DFT results

At the revPBE level, a neutral Ba vacancy (site 1 of 3) in Ba3ZrSnO7 (I4mm) (24-atom cell, from the pure elements) (remark: doubtful: it includes the strain energy of another functional's geometry) shows an E<sub>f</sub> of 7.6 eV.
According to PBEsol, a Mg<sub>Hg</sub> center (11-fold site) in Hg (P6/mmm) (1/27 substitution) (remark: doubtful) has a lattice parameter a of 5.225 Å and a c of 3.043 Å.
At the PBE level, a (11-20)-oriented surface of MgSnN<sub>2</sub> (R3m) (5.1 Å thick film) (remark: doubtful: it includes the strain energy of another functional's geometry) shows a γ<sub>surf</sub> of 1.4 J m⁻².
At the vdW-DF2 level, a (001)-oriented surface of rutile VO<sub>2</sub> (5.7 Å thick film) (remark: doubtful: it includes the strain energy of another functional's geometry) shows a γ<sub>surf</sub> of 1.0 J m⁻².